DFT results

## rhombohedral Li₃Bi₃NpS₈ in R-3m, rhombohedral
r2SCAN results
net magnetic moment μ: 0.0 μB/atom

## rhombohedral Ba₈PtS₃I₄ in R-3m, rhombohedral
r²SCAN+rVV10 results
net magnetic moment μ: 0.0 μB/atom

## orthorhombic Sr₆As₃O in Cmc2₁, orthorhombic
r²SCAN+rVV10 results
net magnetic moment μ: 0.0 μB/atom

## monoclinic NiAuI₄ in C2/m, monoclinic
r²SCAN+U+rVV10 results
net magnetic moment μ: 0.0 μB/atom

## monoclinic Rb₈I₄Br₃ in C2/m, monoclinic
r²SCAN+rVV10 results
net magnetic moment μ: 0.0 μB/atom

## tetragonal Sr₂IrC in I-42d, tetragonal
r2SCAN results
net magnetic moment μ: 0.0 μB/atom

## pyrite-type NiS₂
vdW-DF3-opt2 results
remark: in its own antiferromagnetic order
net magnetic moment μ: 0.0 μB/atom

## hexagonal Cs₃O in P6₃/mcm, hexagonal
r²SCAN+rVV10 results
net magnetic moment μ: 0.0 μB/atom

## orthorhombic Sr₂CuSi in Amm2, orthorhombic
r2SCAN results
net magnetic moment μ: 0.0 μB/atom

## GdAuIn in P-62m
r2SCAN results
net magnetic moment μ: 0.0 μB/atom

## triclinic CrV₂O₆ in P-1, triclinic
r²SCAN+U results
net magnetic moment μ: 0.4 μB/atom

## tetragonal Sr₂Ga in I4/mmm, tetragonal
r²SCAN+rVV10 results
net magnetic moment μ: 0.0 μB/atom

## monoclinic Ba₄PtN in C2/m, monoclinic
r²SCAN+rVV10 results
net magnetic moment μ: 0.0 μB/atom

## rhombohedral Ba₄As₂Cl in R-3m, rhombohedral
r²SCAN+rVV10 results
net magnetic moment μ: 0.0 μB/atom

## Sc4CN in C2/m
r2SCAN results
net magnetic moment μ: 0.0 μB/atom

## monoclinic Ba₈Sn₂Sb in C2/m, monoclinic
r2SCAN results
net magnetic moment μ: 0.0 μB/atom

## hcp Tb
r²SCAN+D3 results
remark: in its own antiferromagnetic order; 4f moments left out
net magnetic moment μ: 0.0 μB/atom
experimental value: saturation moment per atom = 9.34 μB (extrapolated to 0 K)

## monoclinic K₆Br₅ in C2/m, monoclinic
r²SCAN+rVV10 results
net magnetic moment μ: 0.0 μB/atom

## half-Heusler TiNiSb
vdW-DF2 results
net magnetic moment μ: 0.0 μB/atom

## monoclinic KMgPaTe₃ in P2₁/m, monoclinic
r²SCAN+rVV10 results
net magnetic moment μ: 0.0 μB/atom

## HfFeCoGa in F-43m
r2SCAN results
net magnetic moment μ: 0.0 μB/atom

## tetragonal FeRuAl₂ in I4/mmm, tetragonal
r2SCAN results
net magnetic moment μ: 0.0 μB/atom

## Cd2Re2O7 in Fd-3m
optB86b-vdW results
net magnetic moment μ: 0.0 μB/atom

## RbFe2AuBr8 in P-1
r²SCAN+U+rVV10 results
net magnetic moment μ: 0.0 μB/atom